First-principles data

Q: What does r2SCAN give for monoclinic Cs2UB2O7 in C2/c?
A: The electrons per atom (filled shells, B 2p) is 1.1, the band centre from the valence band top (filled shells, B 2p) is -4.31 eV, the electrons per atom (filled shells, O 2p) is 4.7 and the band centre from the valence band top (filled shells, O 2p) is -2.36 eV.

Q: What does r2SCAN give for ZrRuRhIn in F-43m?
A: The electrons per atom (filled shells, Zr 4d) is 2.8, the band centre from the Fermi level (filled shells, Zr 4d) is -3.00 eV, the electrons per atom (filled shells, Ru 4d) is 7.5, the band centre from the Fermi level (filled shells, Ru 4d) is -2.28 eV, the electrons per atom (filled shells, Rh 4d) is 8.3 and the band centre from the Fermi level (filled shells, Rh 4d) is -3.04 eV.

Q: What does r2SCAN give for tetragonal Ti4Ru5Ge in P4/mmm?
A: The electrons per atom (filled shells, Ge 4p) is 2.7 and the band centre from the Fermi level (filled shells, Ge 4p) is -4.93 eV.

Q: What does r2SCAN give for orthorhombic VRu in Pmma?
A: The electrons per atom (filled shells, V 3d) is 3.8, the band centre from the Fermi level (filled shells, V 3d) is -2.51 eV, the electrons per atom (filled shells, Ru 4d) is 7.3 and the band centre from the Fermi level (filled shells, Ru 4d) is -3.18 eV.